Simulation summary

With HSE06, we obtain for TiNi5Cu2 in I4/mmm (remark: doubtful: it includes the strain energy of another functional's geometry) an enthalpy of formation of -0.13 eV atom⁻¹.

With PBEsol, we obtain for ordered CdS0.5Te0.5 in I-42d an enthalpy of formation of -0.48 eV atom⁻¹.

With LDA, we obtain for Ca4MgS5 in Immm (remark: doubtful: it includes the strain energy of another functional's geometry) an enthalpy of formation of -2.16 eV atom⁻¹.

With LDA, we obtain for AsSeCl in C2/m (remark: doubtful: it includes the strain energy of another functional's geometry) an enthalpy of formation of -0.44 eV atom⁻¹.

With PET-MAD-S 1.6+D3(BJ) (machine-learned potential), we obtain for NbS2F2 in P-1 an enthalpy of formation of -2.11 eV atom⁻¹.

Calculations on ordered In0.8Ga0.2As in I-4 with MS0 (remark: doubtful: it includes the strain energy of another functional's geometry) yield an enthalpy of formation of -0.28 eV atom⁻¹.

Calculations on Nb6CP2 in C2/m with SevenNet-l3i5 (machine-learned potential) yield an enthalpy of formation of -0.72 eV atom⁻¹.

With LDA, we obtain for Mg6IrZn in I4/mmm an enthalpy of formation of -0.14 eV atom⁻¹.

Calculations on HgGa2Te2Se2 in P1 with PBEsol yield an enthalpy of formation of -0.38 eV atom⁻¹.

With PBEsol, we obtain for Sc3PtZn3Si2 in P-62m an enthalpy of formation of -0.79 eV atom⁻¹.

In the lab, Pb2O3 (P21/c) shows a formation enthalpy of -491.7 kJ/mol, or -1.019 eV/atom (298 K). With r²SCAN, we obtain for Pb2O3 in Pnma an enthalpy of formation of -1.05 eV atom⁻¹.

With MACE-MPA-0 (machine-learned potential), we obtain for PtTa2S4Se2 in C2/m (remark: doubtful: it includes the strain energy of another functional's geometry) an enthalpy of formation of -0.77 eV atom⁻¹.